According to PET-MAD-S 1.6 (machine-learned potential), BeSnAs2 [R3m] has an elastic constant C44 of 34.33 GPa.
According to DFT (PBEsol), cubic Al3BN4 [#215] (+2.4% (001) biaxial strain) has an electron effective mass of 0.49 m_e.
At the DFT (PBEsol) level, orthorhombic AuCuAl4 [#66] (+2.4% [100] uniaxial strain) shows a longest distance from Cu to its first shell of neighbours of 2.644 Å and a mean transverse strain of -0.837 %.
At the DFT (r2SCAN) level, β-tin-type InSb [#119] (+0.8% (001) biaxial strain) (remark: doubtful) shows an energy relative to the unstrained cell of 1.369 meV/atom.
At the DFT (r2SCAN) level, Ru2GeSi [P4/mmm] shows a volume of 13 Å³/atom.
At the DFT (PBE) level, orthorhombic Ba3ZrTi2O9 [#38] (-3% [100] uniaxial strain) shows a longest distance from Zr to its first shell of neighbours of 2.293 Å and a mean transverse strain of 1.535 %.
At the EAM (force field) level, cubic CoNi3Cu8 [#221] (-3.6% biaxial strain parallel to (110), zero out-of-plane strain) shows an energy relative to the unstrained cell of 24.29 meV/atom and a mean in-plane stress, positive in tension of -8.546 GPa.
At the DFT (r2SCAN) level, tetragonal LaLuTi2O6 [#123] shows a density of states within about 0.2 eV of the Fermi level of 0.412 states/eV per atom.